* GaS<sub>3</sub>Sc (space group Cmc2<sub>1</sub>): r²SCAN+rVV10 shear modulus 22 GPa, Young's modulus 55 GPa
* Al<sub>3</sub>IrRe (space group I4<sub>1</sub>/amd): revTPSS energy of formation -0.50 eV/atom
* AgBaScTe<sub>3</sub> (space group Cmcm), V<sub>Ag</sub><sup>×</sup> defect, Ag-rich chemical potentials: r²SCAN+rVV10 defect formation energy 0.24 eV
* Cs2MgS3 (space group P-1), (001) surface: r²SCAN+rVV10 (remark: about 0.8 eV less on a face of like energy) semilocal ionisation energy 3.79 eV, semilocal electron affinity 1.14 eV
* HoP<sub>2</sub>Rh<sub>2</sub> (space group I4/mmm): DFT-r2SCAN bulk modulus 175 GPa
* Na2Zn11S12 (space group P-4m2), face: (1 1 12): r²SCAN+rVV10 share of the equilibrium shape on {1 1 12} 37 %
* Al<sub>2</sub>NiPt (space group Fm-3m): DFT-r2SCAN density 9.71 g/cm³, energy above competing phases 40 meV/atom, cohesive energy 5.23 eV/atom, states at Fermi level 0.37 per eV per atom
* Rb2KRh2I9 (space group P-3m1), (10-10) surface, against: TiO2: HSE06, as a correction to r²SCAN+rVV10 (remark: about 0.5 eV more on a face of like energy; the crystal distorts in a learned potential) ionisation energy by HSE06 5.72 eV, electron affinity by HSE06 4.09 eV
* HfInLiS<sub>4</sub> (space group P4<sub>1</sub>22): r²SCAN+rVV10 density 4.74 g/cm³, energy above competing phases 18 meV/atom, cohesive energy 4.72 eV/atom
* Be<sub>4</sub>CdTe<sub>5</sub> (010) surface (space group Imm2): r²SCAN+rVV10 surface energy 0.52 J/m2
* CaMg7O8 (space group Fm-3m): DFT-r2SCAN bulk modulus 157 GPa
* BaN<sub>6</sub>Zr<sub>4</sub> (space group P2/c): revTPSS net moment 0.00 μB/atom
* Fe<sub>4</sub>SiSnTi<sub>2</sub> (space group P4/mmm), compare: mixture: PBEsol against the same mixture relaxed again energy in PBEsol above the mixture of its competing phases -66 meV per atom
* Li<sub>2</sub>Mg<sub>3</sub>N<sub>10</sub>W<sub>5</sub> (space group R3m): DFT-r2SCAN volume 9.7 Å³/atom
* Mg<sub>2</sub>O<sub>9</sub>Sc<sub>2</sub>Sn<sub>2</sub> (space group P-3c1), ion: Cu, by: interstitial, directions: 1: HSE06 (on a learned potential's structures, which DFT didn't relax again where its forces were small, with any size correction from that potential's own relaxations, and in HSE06's lattice) migration barrier for interstitial Cu along the easiest path, by HSE06 1.62 eV
* MgSiO<sub>3</sub> (magnesium metasilicate) (space group P-1): PBE0 net moment 0.00 μB/atom
* Zr4PbB2N2 (space group P-6m2), (0001) surface: DFT-PBEsol work function 4.54 eV
* AsP3S6 (space group P21/m), (001) surface: r²SCAN+rVV10 (remark: about 0.5 eV less on a face of like energy) semilocal electron affinity 3.50 eV, semilocal ionisation energy 5.88 eV
* In<sub>3</sub>S<sub>4</sub>Zn (space group P3m1): r²SCAN+rVV10 energy of formation -0.60 eV/atom
* CaNi<sub>4</sub>Y (space group F-43m), compare: mixture: LDA against the same mixture relaxed again energy in LDA above the mixture of its competing phases -11 meV per atom
* Ru<sub>2</sub>Ti<sub>3</sub>V<sub>2</sub> (space group R-3m): DFT-r2SCAN shear modulus 98 GPa, Young's modulus 250 GPa
* I<sub>10</sub>TeW<sub>6</sub> (space group R32): DFT-HSE06 computed least direct gap 2.35 eV
* BiLa<sub>4</sub>O<sub>21</sub>Rb<sub>3</sub>Ta<sub>4</sub>Ti (space group P2<sub>1</sub>/m): DFT-PBEsol volume 16.4 Å³/atom
* Cu<sub>3</sub>P<sub>2</sub>Pt<sub>5</sub> (118) surface (space group I4/mmm): DFT-r2SCAN surface energy 1.22 J/m2